Computed values

Crystal & Symmetry & System & Method & Remark & Result \\
\hline
Ta5As2P3 & P-6m2 & neutral P-on-As antisite, 30-atom cell & rev-vdW-DF2 & - & density of states within about 0.4 eV of the Fermi level 0.190 states/eV per atom \\
Sn3Ge3Si & Cm, #8 & neutral Sn monovacancy (V_Sn) (site 4 of 6), 42 atoms per supercell & HSE06 & doubtful & density of states within about 0.4 eV of the Fermi level 0.126 states/eV per atom \\
MnRu7Si4 & Cm, #8 & short dopant–dopant distance & HSE06 & - & density of states within about 0.4 eV of the Fermi level 0.421 states/eV per atom; spin polarisation near the Fermi level -0.09 %; net spin moment of the cell 6.235 μB; largest spin moment on one atom 3.807 μB \\
Mn2Fe5Ni3 & P2/m, #10 & - & r²SCAN+rVV10 & - & density of states within about 0.4 eV of the Fermi level 0.655 states/eV per atom; spin polarisation near the Fermi level -52.95 %; largest spin moment on one atom 3.497 μB \\
EuMg2Sb2 & P-3m1, #164 & substitutional As on the Sb site (As_Sb), 25% As substitution & HISS & - & density of states within about 0.4 eV of the Fermi level 0.001 states/eV per atom; net spin moment of the cell 14 μB; largest spin moment on one atom 7.000 μB \\
Ca3Ni3Ga8 & P-1 & Si substituting for Ga (7-fold site), 1 in 16 & HSE06 & - & density of states within about 0.4 eV of the Fermi level 0.268 states/eV per atom \\
NbCu2 & P6_3/mmc, #194 & - & OFR2 & - & density of states within about 0.4 eV of the Fermi level 1.096 states/eV per atom \\
Sc4B7C & P6/mmm & far pair & SCAN & - & density of states within about 0.4 eV of the Fermi level 0.263 states/eV per atom \\